Formula; Symmetry; Method; Formation energy [eV per atom]
rhombohedral LiRu3Y2; R-3m, No. 166; r2SCAN meta-GGA; -0.20